Calculated properties

With r2SCAN+rVV10, we obtain for C30H40N2O2S4 (P-1) an average electron effective mass of 2.10 m₀.
With r²SCAN, we obtain for Bi14MoO24 (P1) an average electron effective mass of 1.30 m₀.
Calculations on BiIn2Te4 (I4/m) with r2SCAN+rVV10 yield an average electron effective mass of 0.61 m₀.
Calculations on Tl2ThBr4Cl2 (C2/m) with r2SCAN+rVV10 yield an average electron effective mass of 0.52 m₀.
With r2SCAN+U, we obtain for RbCeBr3 (Pnma) an average electron effective mass of 10.00 m₀.
Calculations on Y2HgI6 (P-31m) with r2SCAN+rVV10 yield an average electron effective mass of 1.10 m₀.
With r²SCAN, we obtain for CsSrF3 (Pm-3m) an average electron effective mass of 0.48 m₀.
With r2SCAN+rVV10, we obtain for KSnS4 (P21/c) an average electron effective mass of 1.90 m₀.
With r2SCAN+rVV10, we obtain for Ca(NH3)2(BH4)2 (Pbcn) an average electron effective mass of 0.77 m₀.
With r²SCAN, we obtain for Cu2ZrSe2S (C2/m) an average electron effective mass of 0.78 m₀.
With r²SCAN, we obtain for PbZr3O7 (P21/m) an average electron effective mass of 1.30 m₀.
Calculations on PbMg(SO4)2 (C2/m) with r²SCAN yield an average electron effective mass of 1.50 m₀.
Calculations on NaTl2PaTe4 (P2/m) with r2SCAN+rVV10 yield an average electron effective mass of 6.50 m₀.
Calculations on C7H6ClNO5 (P-1) with r2SCAN+rVV10 yield an average electron effective mass of 6.90 m₀.
With r²SCAN, we obtain for TlCuFeSe2 (I-4m2) an average electron effective mass of 1.70 m₀.
Calculations on CsSF5 (P2_1/m) with r²SCAN yield an average electron effective mass of 3.20 m₀.
With r2SCAN+rVV10, we obtain for PdC10N2H10Cl4 (C2/m) an average electron effective mass of 3.40 m₀.
Calculations on AcScGeO5 (C2/c) with r²SCAN yield an average electron effective mass of 0.46 m₀.
With r2SCAN+rVV10, we obtain for SrSc2Se4 (Pnma) an average electron effective mass of 0.64 m₀.
With r2SCAN+rVV10, we obtain for Rb4Tb3NpS8 (R-3m) an average electron effective mass of 0.54 m₀.
With r²SCAN, we obtain for Ba2Mg12Sn7 (P-3) an average electron effective mass of 0.51 m₀.
With r²SCAN, we obtain for Sr2Ti3O8 (C2/m) an average electron effective mass of 2.70 m₀.
With r2SCAN+U, we obtain for SrFe3O(PO4)3 (P2_1/m) an average electron effective mass of 4.20 m₀.
With r2SCAN+U, we obtain for NiGaRhO4 (P4122) an average electron effective mass of 0.77 m₀.
With r²SCAN, we obtain for YO(OH) (P2_1/m) an average electron effective mass of 0.52 m₀.
With r2SCAN+U, we obtain for α-FeMoO4 an average electron effective mass of 6.40 m₀.
Calculations on C20H8F10O4 (P-1) with r2SCAN+rVV10 yield an average electron effective mass of 4.20 m₀.
With r²SCAN, we obtain for Ba6SrZr(BO3)6 (R-3) an average electron effective mass of 19.00 m₀.
With r2SCAN+U, we obtain for Cr2(PO4)I (P2_1/c) an average electron effective mass of 6.50 m₀.
Calculations on K3Tl3AgBr8 (C2/m) with r2SCAN+rVV10 yield an average electron effective mass of 17.00 m₀.
With r2SCAN+rVV10, we obtain for Cd2GeCl6 (P-31m) an average electron effective mass of 0.60 m₀.
With r2SCAN+rVV10, we obtain for Gd2CI2 (P-3m1) an average electron effective mass of 0.59 m₀.